First-principles data

- amorphous Si3N4 surface with 4.3 NH2 nm⁻² and 4.3 NH nm⁻², reaction N-H* + HfCl4 → N-HfCl3* + HCl at a full inhibitor layer of trichloro(propyl)silane (bound by Si(nPr)Cl3 + H* → SiC3H7Cl2* + HCl; 2.6 per nm²), less one molecule per cell,, 1.16 nm² cell: rev-vdW-DF2//r2SCAN+rVV10 (remark: not checked against measurements; its edge-sharing tetrahedra may be unusually reactive; one patch of a glass that a learned potential made; the slab has a lower form) overall reaction energy, separated reactants to separated products 0.95 eV
- surface reaction Ta(NH3)I5(a) → Ta(NH3)I4(a) + I(a) on the N termination of ε-TaN(10-11): optB88-vdW//rev-vdW-DF2 (remark: this method puts whole depositions too far uphill) reaction energy with each species adsorbed separately -3.44 eV
- CFC(O)O* → CC(O)O* + F* on Ru(0001): optB88-vdW//rev-vdW-DF2 (remark: not checked against measurements) reaction energy with each species adsorbed separately -0.96 eV
- surface reaction C2H4* → CH2CH* + H* on the Ni-terminated δ-Ni2Si(100) surface (axes b < a < c): rev-vdW-DF2 (remark: not checked against measurements) reaction energy with each species adsorbed separately 0.50 eV
- amorphous Si2N2O with 1.7 NH2, 3.4 OH and 3.4 NH per nm², reaction O-H* + Hf(NMe2)4 → O-Hf(NMe2)3* + HNMe2 (with further changes of bonds; Hf(NMe2)4 = tetrakis(dimethylamido)hafnium), 1.18 nm² cell: optB88-vdW//r2SCAN+rVV10 (remark: not checked against measurements; its edge-sharing tetrahedra may be unusually reactive; one patch of a glass that a learned potential made; other bonds change too; the slab has a lower form) reaction energy to the adsorbed products, relative to the separated reactants -2.28 eV, overall reaction energy, separated reactants to separated products -1.70 eV, reaction energy for desorption of the gaseous product 0.58 eV
- CH3CH2OH* → CH3CH2O* + H* on Mo(110) precovered with 5.3 Br/nm², 1.12 nm² cell: optB88-vdW//rev-vdW-DF2 (remark: not checked against measurements; the layer rearranges into a higher form than its reference, and a lower one may exist) reaction energy with each species adsorbed separately -1.17 eV
- elementary step MoF6(ads) + Si(ads) → MoF5(ads) + SiF(ads) on the Si-terminated (110) surface of Mo3Si: RPBE//rev-vdW-DF2 (remark: this method puts whole depositions too far uphill) reaction energy with each species adsorbed separately -0.75 eV
- amorphous Al2O3 with 7.2 OH/nm², reaction O-H* + Mo(NMe2)4 → O-Mo(NMe2)3* + HNMe2 (Mo(NMe2)4 = tetrakis(dimethylamido)molybdenum) at a full inhibitor layer of bis(dimethylamino)dimethylsilane (bound by SiMe2(NMe2)2 + H* → SiC4H12N* + C2H7N; 1.8 per nm²), less one molecule per cell,, 1.11 nm² cell: r2SCAN+rVV10 (remark: not checked against measurements; one patch of a glass that a learned potential made; the slab has a lower form) reaction energy to the adsorbed products, relative to the separated reactants -1.77 eV
- reaction Ti(N(CH3)2)3* → Ti(N(CH3)2)2* + N(CH3)2* on Al-terminated γ-TiAl(110): rev-vdW-DF2 (remark: this method puts whole depositions too far uphill) reaction energy with each species adsorbed separately 0.00 eV
- methylated a-SiO2 representing SiOCH, with surface densities of 2.8 nm⁻² for Si-CH3 and 1.4 nm⁻² for OH, reaction O-H* + RuCpEt(CO)2 → O-Ru(C5H5)(CO)2* + C2H6 (RuCpEt(CO)2 = dicarbonyl(cyclopentadienyl)(ethyl)ruthenium) at a full inhibitor layer of (dimethylamino)trimethylsilane (bound by SiMe3(NMe2) + H* → SiC3H9* + C2H7N; 0.7 per nm²), 1.45 nm² cell: HSE06-D3(BJ)//r2SCAN+rVV10 (remark: not checked against measurements; one patch of a glass that a learned potential made; the slab may have a lower form) reaction energy to the adsorbed products, relative to the separated reactants 0.06 eV, overall reaction energy, separated reactants to separated products 0.36 eV
- the reaction CHCHCCHCH* → CHCHCCH* + CH* on Cu(111): RPBE//rev-vdW-DF2 (remark: not checked against measurements) reaction energy with each species adsorbed separately 1.50 eV
- Si(111) whose top-layer Si atoms each carry one H, etch step (*Si)Ge(OH)3 → *Si(OH) + Ge(OH)2(g) (Ge(OH)2 leaving), 1.15 nm² cell: HSE06-D3(BJ)//r2SCAN+rVV10 (remark: r2SCAN+rVV10 missed its lab check on desorption) ΔE_rxn (to separated products) 0.67 eV, desorption energy of the gaseous reaction product 0.53 eV
- splitting of Ti(NH3)I* into TiI* + NH3* on the mixed nitrogen/titanium-terminated TiN(100) surface: rev-vdW-DF2 (remark: this method puts whole depositions too far uphill) reaction energy with each species adsorbed separately 0.37 eV
- reaction Ru(C6H6)(chd)* → Ru(cyclo[CCHCHCHCHCH])(chd)* + H* on Al-terminated RuAl(100), chd: 1,3-cyclohexadiene: r2SCAN+rVV10//rev-vdW-DF2 (remark: this method puts whole depositions too far uphill) reaction energy with each species adsorbed separately -1.82 eV
- otherwise clean Si(001)-(2×1) with one subsurface Ge atom directly below the reaction site, reaction H* + H* → H2(g) (recombinative desorption) at neighbouring atoms of two dimers in one row (Si-H and Si-H), 2.36 nm² cell: RPBE//r2SCAN+rVV10 (remark: not checked against measurements; a bare dimer is flat rather than buckled in some state) reaction energy with products at infinite separation 1.37 eV, surface reaction energy excluding product desorption 1.93 eV
- hydrogenated amorphous silicon carbon nitride (SiCN:H) with 21 at.% H (model composition Si46N32C26H28), reaction Si-H + NH3 → Si-NH2 + H2 of one molecule with one Si-H bond, at one 1.49 Å bond picked for a low transition state, with the attacked Si bonded to 1 H and 3 N, and the leaving H to 1 Si: r2SCAN on r2SCAN+rVV10 geometries (remark: the same calculation in r2SCAN+rVV10 missed its lab check on reaction energies; the glass is a bond-switching model; this glass's gap and easiest reactions may be those of defects) overall reaction energy from the separated molecule and glass to the reacted glass and gaseous by-product (negative if exothermic) -0.71 eV
- the reaction CHF3* → CF3* + H* on Rh(111): optB88-vdW//rev-vdW-DF2 (remark: not checked against measurements) reaction energy with each species adsorbed separately -0.22 eV
- a-C:H with 36 at.% H (modeled as C96H54), reaction C=C + HF → C(F)-CH of one molecule with one C=C bond, at one 1.35 Å bond picked for a low transition state, with the attacked C bonded to 3 C, and the double bond's other C to 3 C at angles of 109° and 115° to the bond: r2SCAN+rVV10 (remark: this method missed its lab check on reaction energies; the glass is a bond-switching model) energy of the product minus that of the free molecule plus the empty glass -0.08 eV
- elementary step AlHCl2* + * → AlHCl* + Cl* on Al3Ti(110) with Al termination: optB88-vdW//rev-vdW-DF2 (remark: this method puts whole depositions too far uphill) reaction energy with each species adsorbed separately 0.31 eV
- CH3NHCCH2* → CH2CNHCH2* + H* on Co(0001): r2SCAN+rVV10//rev-vdW-DF2 (remark: not checked against measurements) reaction energy with each species adsorbed separately 0.04 eV
- W(CH3)Br* → W(CH3)* + Br* on W(110): RPBE//rev-vdW-DF2 (remark: this method puts whole depositions too far uphill) reaction energy with each species adsorbed separately 0.16 eV
- amorphous SiOₓ with x = 1.5 (modelled as Si44O66), reaction Si-Si + NH3 → Si-NH2 + H-Si of one molecule with one Si-Si bond, at one 2.42 Å bond picked for a low transition state, with the attacked Si bonded to 2 O and 2 Si, and the leaving Si to 2 O and 2 Si at angles of 102°, 111° and 117° to the bond: r2SCAN+rVV10 (remark: this method missed its lab check on reaction energies; the glass is a bond-switching model) energy of the product minus that of the free molecule plus the empty glass -1.26 eV
- the reaction NiO(CH2CHCH2)* → NiO* + CH2CHCH2* on Ni(111): r2SCAN+rVV10//rev-vdW-DF2 (remark: this method puts whole depositions too far uphill) reaction energy with each species adsorbed separately 0.44 eV
- amorphous HfO2 with 6.7 OH/nm², reaction MoCl5 → MoCl4* + Cl* at a full inhibitor layer of ethanol (bound by EtOH + OH* → C2H5O* + H2O; 5.9 per nm²), less one molecule per cell,, 1.19 nm² cell: HSE06-D3(BJ)//r2SCAN+rVV10 (remark: not checked against measurements; in the adsorbed product the ligand only bridges to the surface; its electronic state is in doubt; one patch of a glass that a learned potential made; other bonds change too) reaction energy to the adsorbed products, relative to the separated reactants -0.98 eV